Simulation summary

- interstitial H$_2$ in amorphous InGaZnO_x (In:Ga:Zn = 1:1:2), void-adjacent site average: r2SCAN + transition-state theory (remark: a learned potential made the glass; not checked against measurements) log10 of the lowest-barrier hop rate per second for H$_2$ migration, charge 0, at 100 °C 0.1
- interstitial oxygen in amorphous indium gallium zinc oxide (In:Ga:Zn = 1:2:1), averaged over sites: r2SCAN + transition-state theory (remark: a learned potential made the glass; not checked against measurements; it may sooner change its charge at most sites; a lower hop is often missed) log₁₀(k/s⁻¹) for lowest-barrier transfer of the O–O bond to a new O pair, q = 0, 100 °C -1.9, log₁₀(k/s⁻¹) for lowest-barrier transfer of the O–O bond to a new O pair, q = 0, 250 °C 2.4, log₁₀(k/s⁻¹) for lowest-barrier transfer of the O–O bond to a new O pair, q = 0, 400 °C 4.7
- an O vacancy in amorphous In-Al-Zn oxide (In:Al:Zn = 3:1:2), mean over sites: r2SCAN + transition-state theory (remark: a learned potential made the glass; not checked against measurements; leaves out hops that are too fast for the theory, which lowers the mean) log10(k/s⁻¹) for the lowest-barrier vacancy jump at 400 °C, q = +2 8.3
- interstitial hydrogen in amorphous indium tin zinc oxide (In:Sn:Zn = 4:1:1), averaged over sites: HISS + transition-state theory with r2SCAN prefactors (remark: a learned potential made the glass; not checked against measurements) order of magnitude (log10) of the per-second rate at which the proton moves to another O by its lowest-barrier hop at 100 °C, charge state +1 5.6, order of magnitude (log10) of the per-second rate at which the proton moves to another O by its lowest-barrier hop at 250 °C, charge state +1 7.7
- interstitial hydrogen in amorphous indium gallium tin oxide (In:Ga:Sn = 1:1:1), averaged over sites: HSE06 + transition-state theory with r2SCAN prefactors (remark: a learned potential made the glass; not checked against measurements; in r2SCAN it would probably ionise first at some sites; a larger cell would probably lower r2SCAN's barrier at some sites) common logarithm of the jump frequency in s⁻¹, lowest-barrier step from H on a metal to a hydroxyl group, charge -1, 100 °C 1.1, common logarithm of the jump frequency in s⁻¹, lowest-barrier step from H on a metal to a hydroxyl group, charge -1, 250 °C 4.6, common logarithm of the jump frequency in s⁻¹, lowest-barrier step from H on a metal to a hydroxyl group, charge -1, 400 °C 6.7
- H_O in a-InLaO (In:La = 5:1), averaged over sites: HISS + transition-state theory with r2SCAN prefactors (remark: a learned potential made the glass; not checked against measurements; in r2SCAN it would probably ionise first at some sites) common logarithm of the jump frequency in s⁻¹, lowest-barrier step from H on a metal to a hydroxyl group, charge +1, 100 °C -5.7, common logarithm of the jump frequency in s⁻¹, lowest-barrier step from H on a metal to a hydroxyl group, charge +1, 250 °C -0.4, common logarithm of the jump frequency in s⁻¹, lowest-barrier step from H on a metal to a hydroxyl group, charge +1, 400 °C 2.6
- an O vacancy holding one H in amorphous In-Sn oxide (In:Sn = 5:1), mean over sites: DD-PBE0 + transition-state theory with r2SCAN prefactors (remark: a learned potential made the glass; not checked against measurements; in r2SCAN it would probably ionise first at most sites) log10 k$_{hop}$(100 °C) in s⁻¹, minimum-E$_a$ H migration between metal cations, defect charge +1 -9.3, log10 k$_{hop}$(250 °C) in s⁻¹, minimum-E$_a$ H migration between metal cations, defect charge +1 -2.8, log10 k$_{hop}$(400 °C) in s⁻¹, minimum-E$_a$ H migration between metal cations, defect charge +1 0.7
- interstitial fluorine in amorphous indium gallium zinc oxide (In:Ga:Zn = 2:1:2), averaged over sites: r2SCAN + transition-state theory (remark: a learned potential made the glass; not checked against measurements; a lower hop is often missed; one hop doesn't show how mobile it is) log10 of the lowest-barrier hop rate per second, charge -1, F moving to another site, at 100 °C 2.6, log10 of the lowest-barrier hop rate per second, charge -1, F moving to another site, at 250 °C 5.6, log10 of the lowest-barrier hop rate per second, charge -1, F moving to another site, at 400 °C 7.2
- chlorine interstitial defect in a-Ga-Zn-O, Ga/Zn = 1/1, averaged over sites: r2SCAN + transition-state theory (remark: a learned potential made the glass; not checked against measurements; a lower hop is often missed; one hop doesn't show how mobile it is) log10 of the lowest-barrier hop rate per second, charge -1, Cl moving to another site, at 100 °C -5.0, log10 of the lowest-barrier hop rate per second, charge -1, Cl moving to another site, at 250 °C 0.1, log10 of the lowest-barrier hop rate per second, charge -1, Cl moving to another site, at 400 °C 2.9
- hydrogen interstitial defect in a-In-Y-O, In/Y = 5/1, averaged over sites: HSE06 (relaxed in HSE06) + transition-state theory with r2SCAN prefactors (remark: a learned potential made the glass; not checked against measurements) order of magnitude (log10) of the per-second rate at which the proton moves to another O by its lowest-barrier hop at 100 °C, charge state +1 4.8, order of magnitude (log10) of the per-second rate at which the proton moves to another O by its lowest-barrier hop at 250 °C, charge state +1 7.2
- interstitial H in amorphous Sn-Zn oxide (Sn:Zn = 1:2), mean over sites: r2SCAN + transition-state theory (remark: a learned potential made the glass; not checked against measurements; only 6 of 18 sites gave a value; in r2SCAN it would probably ionise first at some sites) common logarithm of the jump frequency in s⁻¹, lowest-barrier step from H on a metal to a hydroxyl group, charge -1, 100 °C 3.7, common logarithm of the jump frequency in s⁻¹, lowest-barrier step from H on a metal to a hydroxyl group, charge -1, 250 °C 6.5, common logarithm of the jump frequency in s⁻¹, lowest-barrier step from H on a metal to a hydroxyl group, charge -1, 400 °C 8.1
- F on O's site in amorphous InGaZnO4 of low density (5.53 g/cm³), mean over sites: DD-PBE0 + transition-state theory with r2SCAN prefactors (remark: a learned potential made the glass; not checked against measurements; a lower hop is often missed; one hop doesn't show how mobile it is) log10 of the lowest-barrier hop rate per second, charge +1, F moving to another site, at 100 °C -6.7, log10 of the lowest-barrier hop rate per second, charge +1, F moving to another site, at 250 °C -1.0, log10 of the lowest-barrier hop rate per second, charge +1, F moving to another site, at 400 °C 2.2
- amorphous Ga-Zn-O (Ga:Zn = 5:1) containing one interstitial O$_2$ molecule, void-adjacent site average: r2SCAN + transition-state theory (remark: a learned potential made the glass; not checked against measurements; it may sooner change its charge at most sites; a lower hop is often missed; one hop doesn't show how mobile it is) log10 of the lowest-barrier hop rate per second for O$_2$ migration, charge 0, at 100 °C -10.5, log10 of the lowest-barrier hop rate per second for O$_2$ migration, charge 0, at 250 °C -4.0, log10 of the lowest-barrier hop rate per second for O$_2$ migration, charge 0, at 400 °C -0.3
- interstitial oxygen in amorphous indium gallium zinc oxide (In:Ga:Zn = 1:3:2), averaged over sites: HISS + transition-state theory with r2SCAN prefactors (remark: a learned potential made the glass; not checked against measurements; it may sooner change its charge at some sites; a lower hop is often missed) decimal logarithm of the per-second rate at which the extra oxide ion moves on over the lowest barrier, charge -2, at 100 °C -0.4, decimal logarithm of the per-second rate at which the extra oxide ion moves on over the lowest barrier, charge -2, at 250 °C 3.4, decimal logarithm of the per-second rate at which the extra oxide ion moves on over the lowest barrier, charge -2, at 400 °C 5.5
- an interstitial H2 molecule in amorphous In-Ga-Zn oxide (In:Ga:Zn = 3:2:1), mean over sites beside voids: DD-PBE0 + transition-state theory with r2SCAN prefactors (remark: a learned potential made the glass; not checked against measurements) log10 of the lowest-barrier hop rate per second for H$_2$ migration, charge 0, at 100 °C -0.6, log10 of the lowest-barrier hop rate per second for H$_2$ migration, charge 0, at 250 °C 3.2, log10 of the lowest-barrier hop rate per second for H$_2$ migration, charge 0, at 400 °C 5.2
- amorphous In-Ga-O (In:Ga = 3:1) containing one interstitial N$_2$ molecule, void-adjacent site average: r2SCAN + transition-state theory (remark: a learned potential made the glass; not checked against measurements; a lower hop is often missed; one hop doesn't show how mobile it is) log10 of the lowest-barrier hop rate per second for N$_2$ migration, charge 0, at 100 °C -12.8, log10 of the lowest-barrier hop rate per second for N$_2$ migration, charge 0, at 250 °C -5.6, log10 of the lowest-barrier hop rate per second for N$_2$ migration, charge 0, at 400 °C -1.6
- O vacancy occupied by a single H atom in amorphous In-Ga-Zn-O (In:Ga:Zn = 4:1:1), averaged over sites: HSE06 (relaxed in HSE06) + transition-state theory with r2SCAN prefactors (remark: a learned potential made the glass; not checked against measurements; in r2SCAN it would probably ionise first at some sites) common logarithm of the jump frequency in s⁻¹, lowest-barrier step from H on a metal to a hydroxyl group, charge +1, 100 °C -1.8